Simulation summary

compound	symmetry	system	theory	lattice parameter a [Å]	unit cell dimension c [Å]	D<sub>calc</sub> [g/cm³]	mean NN distance [Å]	shortest Mo–neighbor distance in the first coordination shell [Å]	longest Mo bond length in the first coordination shell [Å]
TiRu2MoN4	P-3m1	at 9 GPa	r²SCAN	2.856	10.96	8.620	2.105	2.135	2.135